Calculated properties

Formula  Space group  Functional  Result  measured
Pb3ZnS4  P-43m  r2SCAN  density 5.462 g/cm³; mean distance to the nearest neighbour 2.555 Å; lattice constant a 6.282 Å; mean distance from the S site to its first shell of neighbours 2.376 Å  -
C11b NbSi2  -  r2SCAN  density 5.632 g/cm³; mean distance to the nearest neighbour 2.680 Å; lattice constant a 3.273 Å; lattice constant c 8.206 Å; shortest distance from Nb to another atom 2.697 Å  NbSi2 (hexagonal, P6222): density 5.7 g/cm³ (298 K)
Na2Hg2AsP  P-4m2  r2SCAN  density 6.747 g/cm³; mean distance to the nearest neighbour 2.793 Å; lattice constant a 4.585 Å; lattice constant c 6.475 Å; mean distance from the Hg site to its 10 nearest neighbours 3.067 Å  -
Cs2KCoC6N6  Fm-3m  HSE06  density 2.235 g/cm³; mean distance to the nearest neighbour 1.672 Å; lattice constant a 11.56 Å; mean distance from the K site to its 6 nearest neighbours 2.747 Å  -